First-principles data

Y4RhAl (F-43m), Au substituting for Rh, 1 in 4 by SCAN+rVV10 (remark: doubtful: it includes the strain energy of another functional's geometry) => substitution energy -0.1 eV
Cd4Hg2Se3Te3 (P3m1), Sb substituting for Hg (next to 1 Se and 3 Te), 1 in 6 by PET-OMat-S (machine-learned potential) => substitution energy 0.9 eV
tetragonal diiron boride (I4/mcm, tetragonal), Sb_Fe defect, site fraction 1/16 by PET-OMat-S (machine-learned potential) => substitution energy 3.0 eV
lead titanium niobium oxide Pb2TiNbO6 (P4/mmm, tetragonal), Sb_Pb defect, site fraction 1/8 by OFR2 (remark: doubtful: it includes the strain energy of another functional's geometry) => substitution energy 2.0 eV
paraelectric antimony sulfoiodide, Cd_Sb defect, site fraction 1/8 by HSE06+D3(BJ) (remark: doubtful: the run may have ended in a false, metastable or unconverged electronic or spin state) => substitution energy 0.9 eV
chalcopyrite silver gallium telluride, Re_Ga defect, site fraction 1/8 by GGA-PBEsol => substitution energy 3.4 eV
ScAg5 intermetallic (P4/mmm, tetragonal), Cd_Ag defect (next to 10 Ag), site fraction 1/20 by HSE06 hybrid DFT => substitution energy -0.4 eV
rock-salt YN (Fm-3m), Au substituting for Y, 1 in 16 by TM => substitution energy 7.0 eV
luzonite Cu3AsS4, Na_As defect, site fraction 1/4 by GGA-PBEsol => substitution energy 0.2 eV
hafnium trisulfide (HfS3) (P21/m, monoclinic), Co_S defect (site 1 of 3), site fraction 1/24 by HSE06+D3(BJ) (remark: doubtful: it includes the strain energy of another functional's geometry) => substitution energy 1.6 eV
rubidium zinc indium arsenide RbZnInAs2 (C2/m, monoclinic), Cd_Zn defect, site fraction 1/6 by HSE06 hybrid DFT => substitution energy 0.2 eV
M-type lutetium tantalate (C2/c, monoclinic), Cr_Lu defect, site fraction 1/4 by r²SCAN+rVV10 => substitution energy 5.6 eV
D019 Ti3Sn, Mg_Sn defect, site fraction 1/6 by HSE06 hybrid DFT => substitution energy 1.8 eV
potassium strontium rhodium hydride KSrRhH6 (F-43m, cubic), Ir_Rh defect, site fraction 1/8 by r2SCAN meta-GGA => substitution energy -0.6 eV
rock-salt lead telluride, Ni_Pb defect, site fraction 1/16 by r2SCAN meta-GGA => substitution energy 1.9 eV
wolframite-type gallium tantalate, Bi_Ta defect, site fraction 1/8 by AM05 (remark: doubtful: it includes the strain energy of another functional's geometry) => substitution energy 7.4 eV